Computed values

Crystal  Symmetry  Case  Method  Remark  E_form [eV]
Bi6Te5Se  No. 156  neutral N_i defect, 36-atom cell, from the pure elements  LDA  -  2.29
Mg2LaTe3F  No. 187  neutral V_La defect, under +1.6% of biaxial strain in the (0001) plane (on the ordered crystal's own axes), 28-atom cell, from the pure elements  PBEsol  doubtful  6.97
ordered HfS1.5Se0.5  No. 156  neutral V_S defect (site 2 of 3), 24-atom cell, from the pure elements  SCAN  doubtful: it includes the strain energy of another functional's geometry  4.36
Y3SiF5  No. 189  neutral V_F defect (3-fold site), 27-atom cell, from the pure elements  PBE  doubtful: it includes the strain energy of another functional's geometry  6.21
SnGe7Si4  P3m1  neutral Si vacancy (site 4 of 4), 36-atom cell, from the pure elements  SevenNet-0 (machine-learned potential)  -  1.24
ordered KBr0.5Cl0.5  No. 123  neutral V_Cl defect, 32-atom cell, from the pure elements  r2SCAN  -  4.84
cubic perovskite SrTiO3  -  neutral O_i defect, 40-atom cell, from the pure elements  PBE  -  3.82
2H-NbSe2  -  neutral O_i defect, 24-atom cell, Nb-rich  MACE-MPA-0 (machine-learned potential)  doubtful: it includes the strain energy of another functional's geometry  -0.77
LaSbTe  No. 129  neutral V_La defect, 24-atom cell, from the pure elements  LDA  doubtful: it includes the strain energy of another functional's geometry  6.30
Mn3Fe3Ge2  No. 38  neutral C_i defect, 32-atom cell, from the pure elements  PBE  -  0.06
hcp Pd  -  neutral H_i defect, 36-atom cell, from the pure elements  PET-OMAD-S (machine-learned potential)  -  -0.24
dhcp Al  No. 194  neutral V_Al defect (site 1 of 2), 48-atom cell, from the pure elements  PET-MAD-S 1.6 (machine-learned potential)  -  0.63
GeSi3O8  Cmmm  neutral Ge-on-Si antisite (site 2 of 2), 24-atom cell, from the pure elements  LDA  doubtful: it includes the strain energy of another functional's geometry  3.58
rutile RuO2  -  neutral C_i defect, 24-atom cell, Ru-rich  LAK  doubtful: it includes the strain energy of another functional's geometry  2.57
Sc2Ta2Al3  No. 65  neutral Ta_Al defect, 28-atom cell, from the pure elements  PBEsol  -  1.64
ZrSeTe  No. 156  neutral Se_Zr defect, 27-atom cell, from the pure elements  vdW-DF  doubtful: it includes the strain energy of another functional's geometry  4.25
ordered Sn0.5Ge0.25Si0.25O2  No. 35  neutral V_O defect (site 3 of 4), 24-atom cell, from the pure elements  revTPSS  doubtful: it includes the strain energy of another functional's geometry  4.19
PtCu3Al8  No. 21  neutral Al_Cu defect (site 2 of 3), 36-atom cell, from the pure elements  PET-OMat-S (machine-learned potential)  -  0.63
ordered Mg0.5Cd0.5S0.5Se0.5  No. 25  neutral V_Cd defect, 32-atom cell, from the pure elements  PBE  doubtful: it includes the strain energy of another functional's geometry  3.61
SrAgAs  No. 194  neutral F_i defect, 24-atom cell, from the pure elements  WC  doubtful: it includes the strain energy of another functional's geometry  -3.69
Ti2PtAu  No. 123  neutral H_i defect, 32-atom cell, from the pure elements  LDA  doubtful: it includes the strain energy of another functional's geometry  -0.54
GaAl2N3  No. 36  neutral Al_Ga defect, 48-atom cell, from the pure elements  PBEsol  doubtful: the cell isn't fully relaxed  -1.78
NaH  No. 139  neutral V_Na defect, under +0.5% of biaxial strain in the (001) plane, 32-atom cell, H-rich  PET-OMat-S (machine-learned potential)  -  1.26
HgBa2CuO4  No. 123  neutral O_i defect, 32-atom cell, from the pure elements  SevenNet-l3i5 (machine-learned potential)  -  0.41